r²SCAN+rVV10 gives Cu (111)/Hf-terminated HfB2 (0001) (aluminium diboride type) a work of separation of 4.26 J m⁻², a min(W_sep, 2γ_metal) of 3.71 J m⁻², a contact angle θ of 0 deg and an interfacial distance of 2.26 Å.